DFT-r2SCAN gives Hf7Sc6NaN14 in R-3, No. 148 a modulus of elasticity in shear of 177 GPa and a tensile modulus of 422 GPa.

G₀W₀@r²SCAN predicts that orpiment (As2S3) in P2_1/c, No. 14 (against: CdTe) has a calculated electronic energy gap Eg in the G0W0 approximation of 2.67 eV. In the lab, As2S3 (P21/c) shows a band gap of 2.5 eV (monoclinic).

DFT-r2SCAN gives HfOS in P4/nmm, No. 129 a formation enthalpy of -2.75 eV/atom.

DFT-r2SCAN gives CaZrTeO6 in P312 a total magnetic moment per atom of 0.00 μB per atom.

DFT-r2SCAN predicts that a neutral N vacancy (V_N) in InMg2N in P6_3/mmc, No. 194 has a net magnetic moment of the vacancy supercell relative to the pristine supercell of 0.00 μB.

DFT-HSE06 predicts that Mg4Ti3O10 in I41/a has a calculated band-gap energy of 4.77 eV.

r²SCAN+rVV10 predicts that the Zr2S (20-21) surface in P6_3/mmc, No. 194 has an E_surf of 1.96 J/m^2.

DFT-r2SCAN predicts that Zr9C2N4 in P-3c1 has a formation enthalpy of -1.29 eV/atom.